DFT results

Task: estimate the scalar-relativistic LDA result for a single gas-phase pair of neutral Ru atoms (b = 0 trajectory on the lowest electronic state found, as a function of relative translational energy) (remark: not checked against measurements).
Answer: distance of closest approach at 1000 eV 0.685 Å and distance of closest approach at 3000 eV 0.4868 Å

Q: What does RPBE + defect scattering theory give for Ti on Sc's site in Al3Sc [Pm-3m] (remark: not checked against measurements)?
A: The dρ_0/dc (c → 0) is 2.37 μΩ cm per at.%.

Q: What does LAK on r2SCAN geometries give for a Ga atom (bonded to 4 O; 3.40 Å from the defect) at an O vacancy (charge +2; the missing O was bonded to 1 In, 1 Ga and 1 Zn; nearest metals Zn at 2.4 Å, In at 2.5 Å, Ga at 2.8 Å, Zn at 3.1 Å and Zn at 3.3 Å) in amorphous In-Ga-Zn-O (In:Ga:Zn = 1:3:2) (remark: such values missed their lab check; a learned potential made the glass; the sign means little, as η is near 1)?
A: The quadrupole interaction constant C_Q of the ⁷¹Ga nucleus is 23.2 MHz.

Q: What does HSE give for substitutional manganese on the aluminum site in alpha-Al2O3 [R-3c] (remark: this method missed its lab check on levels)?
A: The zero-phonon transition energy for electron capture by the q = 0 defect is 4.25 eV, the lattice relaxation energy for electron capture by the 0 charge state is 1.68 eV, the mean phonon energy E_ph for capture of an electron by the 0 charge state is 87 meV, the Huang–Rhys factor (lower bound) for electron capture in the 0 charge state is 19.4, the classical electron capture barrier ΔE_b (initial charge 0) is 0.97 eV and the E_em (radiative e⁻ capture, initial charge 0) is 2.56 eV.